Calculated properties

- Y$_2$Na$_2$S$_2$TeSe (space group Amm2, No. 38): MACE-MPA-0 (machine-learned potential) transverse speed of sound in a polycrystal 2.706 km/s, elastic Debye temperature 303.9 K
- Ti$_2$CoIr$_2$CuGa$_2$ (space group P-4m2, No. 115): GGA-PBEsol transverse speed of sound in a polycrystal 2.276 km/s, elastic Debye temperature 320.8 K
- NaAuHPS4 (space group P1): GGA-PBEsol transverse speed of sound in a polycrystal 1.111 km/s, elastic Debye temperature 130.5 K
- Cd$_4$ZnHgSe$_6$ (space group Cm, No. 8): Stillinger-Weber (force field) transverse speed of sound in a polycrystal 2.173 km/s, elastic Debye temperature 240.6 K
- ordered Al$_{1.5}$Ga$_{0.5}$O$_3$ (space group Cm, No. 8): r²SCAN transverse speed of sound in a polycrystal 4.972 km/s, elastic Debye temperature 773.2 K
- TaRuNiCu (space group Pmmm, No. 47): GGA-PBEsol transverse speed of sound in a polycrystal 2.940 km/s, elastic Debye temperature 415.7 K
- Rh$_2$As$_2$SeS (space group P2$_1$, No. 4): PET-OMAD-S+D3(BJ) (machine-learned potential) transverse speed of sound in a polycrystal 3.253 km/s, elastic Debye temperature 426.5 K
- MgIn$_2$SeS$_2$Te (space group P1, No. 1): GGA-PBEsol transverse speed of sound in a polycrystal 1.807 km/s, elastic Debye temperature 197.4 K
- Li$_2$Al$_2$Te$_3$Se (space group C2, No. 5): PET-OMAD-S (machine-learned potential) transverse speed of sound in a polycrystal 1.824 km/s, elastic Debye temperature 200.9 K
- Rb2InLuS4 (space group P2/m): GGA-PBEsol transverse speed of sound in a polycrystal 2.320 km/s, elastic Debye temperature 262.3 K
- Nb$_2$MoIn$_9$ (space group Fmmm, No. 69): PET-OMat-S (machine-learned potential) transverse speed of sound in a polycrystal 1.977 km/s, elastic Debye temperature 238.3 K
- Nb4V2CuAu3 (space group Amm2): GGA-PBEsol (remark: doubtful: it relaxed to a cell whose proportions differ from the given one's by over 8%) transverse speed of sound in a polycrystal 2.114 km/s, elastic Debye temperature 282.3 K
- CsRb$_2$KH$_4$ (space group Cmmm, No. 65): PET-OMat-S (machine-learned potential) transverse speed of sound in a polycrystal 1.779 km/s, elastic Debye temperature 193.2 K
- Cs$_2$Li$_4$Br$_3$Cl$_3$ (space group I222, No. 23): GGA-PBEsol transverse speed of sound in a polycrystal 1.666 km/s, elastic Debye temperature 185.3 K
- SnPb$_5$Te$_6$ (space group P-31m, No. 162): HSE transverse speed of sound in a polycrystal 1.680 km/s, elastic Debye temperature 170.6 K
- Li2PbGeSeS3 (space group Cm): GGA-PBEsol transverse speed of sound in a polycrystal 2.046 km/s, elastic Debye temperature 246.6 K
- Cu$_2$Sc$_2$S$_3$Te (space group C2, No. 5): GGA-PBEsol transverse speed of sound in a polycrystal 2.737 km/s, elastic Debye temperature 340.8 K
- SnGe$_2$Si$_3$N$_8$ (space group R-3m, No. 166): LDA transverse speed of sound in a polycrystal 5.867 km/s, elastic Debye temperature 914.2 K
- LiCuGa$_2$Se$_3$S (space group P1, No. 1): SevenNet-0 (machine-learned potential) transverse speed of sound in a polycrystal 2.043 km/s, elastic Debye temperature 242.1 K
- InB4PAs4 (space group I-4): GGA-PBEsol transverse speed of sound in a polycrystal 4.145 km/s, elastic Debye temperature 548.8 K
- HgMgZnS$_3$ (space group Cm, No. 8): MACE-MPA-0 (machine-learned potential) transverse speed of sound in a polycrystal 2.093 km/s, elastic Debye temperature 244.7 K
- HgHfO3 (space group R-3c): GGA-PBEsol transverse speed of sound in a polycrystal 2.534 km/s, elastic Debye temperature 360.4 K
- LiAgPbSnS2Se2 (space group P1): SevenNet-0 (machine-learned potential) transverse speed of sound in a polycrystal 1.238 km/s, elastic Debye temperature 138.5 K
- Hf$_2$Zr$_4$B$_3$C (space group C2, No. 5): PET-OMAD-S (machine-learned potential) transverse speed of sound in a polycrystal 3.007 km/s, elastic Debye temperature 392.3 K
- Na$_2$YSbTe$_4$ (space group P2/m, No. 10): GGA-PBEsol transverse speed of sound in a polycrystal 1.879 km/s, elastic Debye temperature 198.2 K
- Ir$_2$SnPb$_3$ (space group Pn-3m, No. 224): PET-MAD-S 1.6 (machine-learned potential) transverse speed of sound in a polycrystal 1.478 km/s, elastic Debye temperature 172.4 K
- Hf$_5$NbAu$_2$ (space group P-4m2, No. 115): PET-OMAD-S (machine-learned potential) transverse speed of sound in a polycrystal 2.112 km/s, elastic Debye temperature 261.5 K
- Ti$_3$Ni$_3$InGa$_2$ (space group Amm2, No. 38): MACE-MPA-0 (machine-learned potential) transverse speed of sound in a polycrystal 2.523 km/s, elastic Debye temperature 344.4 K
- NbW (space group Cmmm, No. 65): r²SCAN transverse speed of sound in a polycrystal 2.288 km/s, elastic Debye temperature 299.9 K
- In$_3$ScAl$_2$Sb$_6$ (space group Pmm2, No. 25): r²SCAN transverse speed of sound in a polycrystal 1.976 km/s, elastic Debye temperature 204.9 K
- CoRhF$_6$ (space group R-3, No. 148): GGA-PBEsol transverse speed of sound in a polycrystal 2.706 km/s, elastic Debye temperature 388.1 K
- PbSn$_2$ZnS$_4$ (space group Cm, No. 8): GGA-PBEsol transverse speed of sound in a polycrystal 1.814 km/s, elastic Debye temperature 208.6 K